Computed values

According to DFT (r2SCAN), CsCl-type IrGa (space group Pm$\bar{3}$m, cubic) has a net spin moment of 0.0 μB per atom. At the DFT (r2SCAN) level, MnScTiS$_4$ (space group Imma, orthorhombic) (remark: the magnetic order is undecided) shows a net spin moment of 0.6 μB per atom. At the r2SCAN+rVV10 level, ZnSnSiO$_5$ (space group P2$_1$/c, monoclinic) shows a net spin moment of 0.0 μB per atom. According to r2SCAN+rVV10, InGaSeS (space group R3m, rhombohedral) has a net spin moment of 0.0 μB per atom. According to r2SCAN+rVV10, YSc3Te6 (space group Pm) has a net spin moment of 0.0 μB per atom. According to DFT (r2SCAN), SnGe$_7$ (space group P$\bar{4}$3m, cubic) has a net spin moment of 0.0 μB per atom. At the r2SCAN+U level, ilmenite-type MnIrO$_3$ shows a net spin moment of 0.8 μB per atom. According to r2SCAN+rVV10, RePdP$_2$ (space group Pmn2$_1$, orthorhombic) has a net spin moment of 0.0 μB per atom. At the DFT (r2SCAN) level, AgF$_2$ (space group P4$_1$2$_1$2, tetragonal) shows a net spin moment of 0.0 μB per atom. At the DFT (r2SCAN) level, ScTa3V2Fe12 (space group I-4m2) (remark: the magnetic order is undecided) shows a net spin moment of 1.5 μB per atom. According to r2SCAN+rVV10, BaCrSb (space group P4/nmm) has a net spin moment of 0.0 μB per atom. At the r2SCAN+rVV10 level, GeSb$_2$O$_7$ (space group P2$_1$2$_1$2, orthorhombic) shows a net spin moment of 0.0 μB per atom.